Computed values

rhodium silicide (space group Pnma), neutral missing rhodium atom, rich limits set by the pure elements or spontaneous vacancies, ignoring other compounds; RPBE on r²SCAN geometries (remark: not checked against measurements); formation energy under Rh-rich conditions 2.72 eV; formation energy under Si-rich conditions 1.14 eV
rhombohedral yttrium oxyfluoride (space group R-3m), yttrium-site iridium; hybrid DFT (HSE06); zero-phonon line (ZPL) for electron capture at q = 0 3.52 eV; relaxation energy E<sub>rel</sub> (electron capture, initial charge 0) 1.27 eV; average vibrational quantum for electron capture by a centre of charge 0 76 meV; lower bound on the electron–phonon coupling strength (Huang–Rhys S) for electron capture at defect charge 0 16.6; classical electron capture barrier ΔE<sub>b</sub> (initial charge 0) 1.00 eV; E<sub>em</sub> (radiative e⁻ capture, initial charge 0) 2.25 eV
amorphous 10:1:1 indium-gallium-zinc oxide, O atom (bonded to 3 In; 3.05 Å from the defect) at an O vacancy holding one H (charge +1; as H on metal; the missing O was bonded to 3 In and 1 Ga; nearest metals Ga at 1.9 Å, In at 2.3 Å, In at 2.5 Å, In at 2.8 Å and In at 3.5 Å); LAK on r²SCAN geometries (remark: such values missed their lab check; a learned potential made the glass); ¹⁷O NMR quadrupolar coupling parameter C_Q 5.65 MHz
InGaZnO<sub>4</sub> quenched into the amorphous state at 3 K ps⁻¹, O atom (neighbours Ga at 1.78 Å (which has 4 O), Zn at 1.98 Å (4 O), In at 2.08 Å (6 O); 3.25 Å from the defect) at an O vacancy with one H 3.4 Å away (charge -1; as H on metal; the missing O was bonded to 2 Ga and 2 Zn; the metals nearest to the vacant site are Zn at 1.3 Å, Zn at 1.6 Å, Ga at 2.3 Å, In at 2.8 Å and Ga at 3.2 Å); DFT (r2SCAN) (remark: not checked against measurements; a learned potential made the glass; it may ionize in a larger cell; metals trap two of the electrons, and in HSE06 such forms are almost never as stable as charge +1; without the cell's charged background, about 0.2 eV higher per unit of positive charge; with the core hole its sign may differ); initial-state ΔBE(O 1s) vs. the O mean in the defect-free film -0.51 eV; defect-induced initial-state shift in the O 1s binding energy of the same atom -0.79 eV
Ru(dmbd)(CO)3 adsorbed on Ru(10-15), dmbd: 2,3-dimethylbutadiene; detailed balance with unit sticking on rev-vdW-DF2 (remark: this method missed its lab check on binding energies); base-10 logarithm of the desorption rate constant in s⁻¹ at 200 °C -32.1; base-10 logarithm of the desorption rate constant in s⁻¹ at 300 °C -23.0; base-10 logarithm of the desorption rate constant in s⁻¹ at 400 °C -16.7
OH-terminated α-cristobalite SiO<sub>2</sub>(101) with 4.9 single Si-OH groups per nm², band of the O-H stretch of weakly hydrogen-bonded OH bonded to Si (the 2nd highest in wavenumber of 3 such; one mode per cell) at the reacting site after the step Hf-O-H* + HfCl4 → Hf-O-HfCl3* + HCl (earlier: HfCl4 binds at O-H and loses Cl as HCl, then H2O replaces the grafted group's Cl with OH, releasing HCl (three times)), 1.6 nm² cell; rev-vdW-DF2 (remark: such values missed their lab check in r2SCAN+rVV10; the product may have lower forms); harmonic frequency 3555 cm⁻¹
a Ge dangling bond (backed by two Si and one Ge) near the interface of SiO2 on relaxed Si0.5Ge0.5(001), 0.5 Å into the Si0.5Ge0.5 from interface 2, total charge 0, reaction: Ge• + NH3 → Ge-NH2 + H; HSE06 + transition-state theory with a kT/h prefactor (remark: one path at one site in one model; the bonds that change differ from those named; the released atom ends up bonded, not free; not checked against measurements); common logarithm of the zero-point-corrected back-reaction rate in s⁻¹ at 125 °C 8.3; common logarithm of the zero-point-corrected back-reaction rate in s⁻¹ at 400 °C 10.4
chlorinated rutile TiO2(110), with 2.6 terminal Cl and 2.6 bridging Cl per nm², O atom (bonded to H and C; donating an H bond to O) of intact adsorbed HCOOH, coverage 0.87 per nm²; r²SCAN ΔSCF on r²SCAN+rVV10 geometries (remark: not checked against measurements); O 1s core-level shift with respect to the O atom bound to H and C in gaseous HCOOH -0.92 eV; initial-state part of the O 1s BE shift, referenced to O bonded to H and C in gaseous HCOOH 1.21 eV; final-state (screening) part of the O 1s shift relative to O bonded to H and C in gaseous HCOOH -2.13 eV
dissociation of adsorbed PF<sub>2</sub>O into adsorbed PFO and F on Rh(100); rev-vdW-DF2; phosphorus-fluorine distance in the activated complex (bond being broken) 2.19 Å; abs(ν<sub>imag</sub>) at the TS, rigid slab 189 cm⁻¹; net charge on the adsorbate at the saddle point (Bader partitioning) -0.65 e; zero-point energy contribution to the forward activation barrier -0.04 eV
ZB gallium(III) arsenide, arsenic-on-gallium antisite paired with gallium-site tin, charge 0, spin 1/2, about Cs symmetry; DD-PBE0 on HSE06 geometries; net spin magnetization summed over all As sites 0.80 electrons; net spin magnetization summed over all Ga sites 0.19 electrons; net spin magnetization summed over all Sn sites 0.01 electrons
reaction of the NH<sub>2</sub>O⁻ ion with SiH(GeH<sub>3</sub>)<sub>2</sub>-H (a cluster model of SiGe) in water that breaks the Si-H bond, 3 further explicit waters, etchant at 1 mol/L, associative path; LC-ωPBE-D3(BJ)/SMD//B3LYP-D4 (remark: this method missed its lab check; no saddle was found, so a constrained structure stands in for it); Gibbs free energy of the first transition state (Si-O bond formation) relative to the separated reactants at 25 °C 28.1 kJ/mol
the gas-phase ligand exchange Ti(N(CH3)2)2Cl2 + SiH3N(CH3)2 → Ti(N(CH3)2)3Cl + SiH3Cl; ωB97M-V//ωB97X-D3(BJ) (remark: not checked against measurements); 298 K reaction enthalpy 27.8 kJ/mol; reaction free energy ΔG at 100 °C and 1 bar 39.8 kJ/mol; reaction free energy ΔG at 200 °C and 1 bar 43.2 kJ/mol; reaction free energy ΔG at 300 °C and 1 bar 46.7 kJ/mol; reaction free energy ΔG at 400 °C and 1 bar 50.2 kJ/mol
SiH<sub>2</sub>I adsorbate on tetragonal MoSi<sub>2</sub>(112) (Si termination) precovered with PF<sub>3</sub> at 4.0 nm⁻², 1.24 nm² cell; rev-vdW-DF2 (remark: the surface itself rearranges; the layer rearranges into a lower form than its reference; an adsorbed state may be short-lived; the layer has a lower arrangement that the search missed; the search may have missed a lower arrangement of the layer); sum of net atomic Bader charges over the adsorbate 0.01 e; adsorbate-induced work function change 0.01 eV; top harmonic vibrational frequency of the adsorbed species 2156 cm⁻¹
second transition state in the aqueous cleavage of the Si-N bond of Si(NH2)2-NH in the ring Si(NH2)2NH(SiH2NH)3 (a cluster model of silicon nitride) by HF2⁻, 3 further explicit waters, etchant at 1 mol/L, associative path; at this point: 2 H transfers; ωB97M-V/SMD//B3LYP-D4; Wiberg index of the scissile Si–N bond to the leaving group 0.53; IAO-derived charge of the silicon center 1.75 e; IAO charge on the leaving N -0.97 e
a bilayer of GaSe-type Ga2SeTe (Te-Ga-Ga-Se from the bottom) on ZrSe2 in AbC CaaC stacking, sites lettered from the bottom, anions in capitals, strained to a common lattice; HSE06-D3(BJ) on r²SCAN+rVV10 geometries (remark: not checked against measurements; sensitive to the layer spacing, which this method didn't relax); energy relative to AbC AbbA stacking 139.94 meV per unit cell
the reaction 1/2 [NiCl2]2(g) + 5/2 SiH4(g) → NiSi2(s) + 1/2 SiCl4(g) + 5 H2(g); optB88-vdW//rev-vdW-DF2 (remark: this method missed its lab check, putting depositions too far uphill); ΔE<sub>elec</sub> of reaction -3.49 eV; Δ<sub>r</sub>G at 200 °C, p<sub>i</sub> = 1 bar for every gas -4.57 eV; Δ<sub>r</sub>G at 300 °C, p<sub>i</sub> = 1 bar for every gas -4.76 eV; Δ<sub>r</sub>G at 400 °C, p<sub>i</sub> = 1 bar for every gas -4.97 eV